Simulation summary

At the SCAN+rVV10 level, Pu4SeS3 (space group Pm-3m) shows a density of states within about 0.2 eV of the Fermi level of 3.253 states/eV per atom, a spin polarisation near the Fermi level of 93.54 % and a largest spin moment on one atom of 5.534 μB.
According to PBEsol, orthorhombic InAu4Sb3 (space group Cmmm, orthorhombic) (+1.5% biaxial (010) strain at constant perpendicular cell length) has a calculated band gap of 0.0 eV.
According to PBEsol, hexagonal UAg2F6 (space group P-62m, hexagonal) has a lowest optical phonon at the zone centre (negative if imaginary) of 21.02 cm⁻¹.
At the PBEsol level, La2Sc2HfZrPt4 (space group C222) shows a density of states within about 0.2 eV of the Fermi level of 0.791 states/eV per atom.
At the PET-OMat-S (machine-learned potential) level, Ba4Au8SnBiAs6 (space group I-42m) (remark: without LO-TO splitting) shows a top optical phonon of 179 cm⁻¹.
At the r²SCAN level, Hf3TiC2S2 (space group P-3m1) (-1.2% biaxial strain in the (0001) plane) shows a mean in-plane stress, positive in tension of -4.780 GPa.
According to r²SCAN, monoclinic SnNi5 (space group C2/m, monoclinic) has a density of 9.602 g/cm³, a mean distance to the nearest neighbour of 2.510 Å, a lattice constant a of 4.421 Å, a lattice constant b of 7.752 Å, a lattice constant c of 4.387 Å and a β of the conventional cell of 108.5 °.
According to SevenNet-0 (machine-learned potential), trigonal LuY3La2O9 (space group P3m1, trigonal) (-1.2% strain applied along the [0001] axis) has an energy relative to the unstrained cell of 0.695 meV/atom and a uniaxial stress, positive in tension of -1.253 GPa.